DFT results

PET-OMat-S (machine-learned potential) run on CoGe3NiPd2Zr2 (space group Amm2, no. 38) (remark: doubtful: the cell and its end members may not have kept one structure) finished: ΔH_mix relative to Zr2CoPd3Ge3 (Amm2) and Zr2CoNi3Ge3 (Amm2) = 18.10 meV per atom
DFT-HSE06 run on Zr2CoNi2PdGe3 (space group Amm2) (remark: doubtful: the cell and its end members may not have kept one structure) finished: ΔH_mix relative to Zr2CoPd3Ge3 (Amm2) and Zr2CoNi3Ge3 (Amm2) = -9.716 meV per atom